{"compound": "Hf0.5Zr0.5O2 (polar orthorhombic Pca2₁) doped with Ca on 6.25% of the cation sublattice and charge-balanced by vacancies on 3.12% of O sites", "system": "σ = 0, Hf15Zr15Ca2O62 SQS (one configuration), homogeneous P reversal through Pbcm, O anions traversing the metal planes", "method": "HSE06 on r2SCAN+rVV10 geometries", "calculated E_gap (at the transition state) [eV]": 4.92}
{"compound": "monoclinic (P21/c) ZrO2 with Gd on 12.5% of the cation sites, Si on 6.25% of the cation sites and compensating vacancies on 3.12% of the O sites", "system": "stress-free, one quasi-random Zr26Gd4Si2O62 cell", "method": "DFT-HSE06", "remark": "not checked against measurements; 4f levels left out", "calculated E_gap (counting any defect levels) [eV]": 5.31}
{"compound": "charge-compensated Ca-doped tetragonal Hf0.5Zr0.5O2 (P42/nmc) with Ca on 6.25% of cation sites and vacancies on 3.12% of O sites", "system": "epitaxially strained to the (001) plane of the polar phase at +2% biaxial strain, in its own lowest-energy orientation, single Hf15Zr15Ca2O62 SQS", "method": "DFT-PBEsol", "remark": "not checked against measurements; the tetragonal cell is distorted, and is tetragonal only on average", "calculated E_gap (counting any defect levels) [eV]": 3.97}
{"compound": "Ruddlesden-Popper Sr3Ti2O7 with 2 Sn for Ti in 2 formula units", "system": "lowest arrangement found, stress-free, space group P21/m", "method": "DD-PBE0 on r2SCAN+rVV10 geometries", "remark": "not checked against measurements", "calculated E_gap [eV]": 5.47}
{"compound": "ZrO2 (polar orthorhombic Pca2₁) doped with Ba on 3.12% of the cation sublattice and charge-balanced by vacancies on 1.56% of O sites", "system": "Zr31BaO63 SQS (one configuration), (001) film strained biaxially by -2%, collective polarization reversal, anions crossing the cation planes, Pbcm-mediated", "method": "HSE06 on r2SCAN+rVV10 geometries", "calculated E_gap (at the transition state) [eV]": 4.97}
{"compound": "Ca/Hf co-doped rocksalt GaN with 8.33% Ca and 8.33% Hf on the cation sites", "system": "stress-free, Ga40Ca4Hf4N48 SQS supercell, one configuration", "method": "HSE06 on r2SCAN+rVV10 geometries", "remark": "this method missed its lab check", "calculated E_gap (counting any defect levels) [eV]": 2.67}
{"compound": "Gd/Ta co-doped tetragonal ZrO2 (P42/nmc) with 6.25% Gd and 6.25% Ta on the cation sites", "system": "stress-free, Zr28Gd2Ta2O64 SQS supercell, one configuration", "method": "DFT-HSE06", "remark": "not checked against measurements; 4f levels left out", "calculated E_gap (counting any defect levels) [eV]": 5.63}
{"compound": "polar orthorhombic (Pca21) ZrO2 with Ti on 12.5% of the cation sites", "system": "(001) film at -2% biaxial strain, one quasi-random Zr28Ti4O64 cell", "method": "HSE06 on r2SCAN+rVV10 geometries", "remark": "not checked against measurements", "calculated E_gap (counting any defect levels) [eV]": 4.63}